Calculated properties

Within ωB97M-V/SMD//B3LYP-D4 with 12 explicit outer waters plus a DLPNO-CCSD(T) correction found without them, the formation of [WO2(C2H4O2)(OH)(H2O)]⁻ from [WO3(OH)]⁻ and C2H6O2 in water (ligand, in any protonation state: ethylene glycol) (remark: not checked against measurements, and ωB97M-V/SMD's mean absolute error on binding constants is 2.5 log units) is found to have a decadic logarithm of K_eq at 25 °C of 2.9.
a single Ti adatom at an A step (with a square microfacet) of Cu(111) was studied in transition-state theory on PBEsol with r2SCAN+rVV10's prefactor (remark: the same calculation in r2SCAN+rVV10 missed its lab check on barriers; the adatom is metastable, as it's lower once it enters or rearranges the surface), where its step-down hop rate per path at 25 °C equals 0.00013 s⁻¹, its step-down hop rate per path at 100 °C equals 0.22 s⁻¹, its step-down hop rate per path at 250 °C equals 1100 s⁻¹ and its step-down hop rate per path at 400 °C equals 120000 s⁻¹.
Within ωB97M-V/SMD//B3LYP-D4, the transition state for aqueous cleavage of the Si-N bond in the Si(CH3)3-NHSiH3 cluster model of SiCN by H2PO4⁻ (3 further explicit waters, etchant at 1 mol/L, direct path with no adduct; at this point: Si-O forms and Si-N breaks) is found to have a Wiberg index of the scissile Si–N bond to the leaving group of 0.53, a central Si atomic charge (IAO) of 1.49 e, a partial charge on the leaving nitrogen from intrinsic atomic orbital analysis of -0.92 e and a Wiberg bond order of the Si–O bond being formed of 0.08.
Within LAK on r2SCAN geometries, a Zn atom (bonded to 5 O at 1.99 to 2.20 Å) in In-Ga-Zn oxide (amorphous, 5:1:3 metal atomic ratio) (defect-free, quenched sample 5) (remark: such values missed their lab check; a learned potential made the glass; the sign means little, as η is near 1) is found to have a ⁶⁷Zn quadrupolar coupling constant C_Q of -18.0 MHz.
An O atom (bonded to 3 In at 2.09 to 2.13 Å) in amorphous In-Ga-Zn oxide (In:Ga:Zn = 5:1:6) (defect-free, quenched sample 6) was studied in r2SCAN with semicore states (remark: such values missed their lab check; a learned potential made the glass), where its C_Q (e²qQ/h) of ¹⁷O equals 4.22 MHz.
Al on the Ti site in anatase TiO2 in I41/amd (net spin 1 μB at charge 0 and 0 μB at charge -1) was studied in HSE06 + one-dimensional multiphonon theory (remark: the same atoms are lower as another defect; the host also self-traps holes; from an extrapolated curve; near or past the s-wave limit, so it only shows fast capture; such values missed their lab check badly, and real capture can be far faster), where its hole trapping cross-section at 300 K, direct multiphonon mechanism, trap charge -1 before capture equals 2.6e-14 cm², its hole trapping cross-section at 150 K, direct multiphonon mechanism, trap charge -1 before capture equals 4.6e-14 cm², its hole trapping cross-section at 450 K, direct multiphonon mechanism, trap charge -1 before capture equals 2e-14 cm², its C_p (300 K, direct multiphonon capture, defect charge q = -1 before capture) equals 2.5e-07 cm³/s and its thermal activation energy of σ_p near 300 K, hole capture by the defect in charge state -1 equals -0.02 eV.
Within HSE06 ΔSCF, an O atom (bonded to 2 Si at 1.62 to 1.65 Å with an angle of 132°; 3.1 Å from the defect's centre; 1.5 Å into the amorphous SiO2 from the interface) at a Si dangling bond (backed by two Si and one Ge, a centre of the Pb family) (charge 0; spin moment 1 μB; 0.9 Å into the Si0.5Ge0.5 from the interface) in a stack of SiO2/strained-Si0.5Ge0.5(001) (in-plane lattice constant of Si) (remark: atoms' shifts narrowly missed their lab check; one small model of the interface; the alloy is an ordered stand-in; the mean of any spin-split line) is found to have an O 1s XPS peak shift toward higher binding energy from the average position inside the amorphous SiO2 before the defect is introduced of -0.87 eV.
Within LAK on r2SCAN geometries, an O atom (bonded to 4 In; 3.13 Å from the defect) at an O vacancy with one H 2.7 Å away (charge -1; as H on metal; the missing O was bonded to 2 In and 1 Ga; the metals nearest to the vacant site are In at 1.5 Å, Ga at 1.7 Å, In at 2.9 Å, Zn at 3.2 Å and In at 3.3 Å) in In-Ga-Zn oxide (amorphous, 3:1:1 metal atomic ratio) (remark: such values missed their lab check; a learned potential made the glass; metals trap two of the electrons, and in HSE06 such forms are almost never as stable as charge +1; includes a lasting rearrangement of the glass) is found to have a C_Q (e²qQ/h) of ¹⁷O of 2.94 MHz.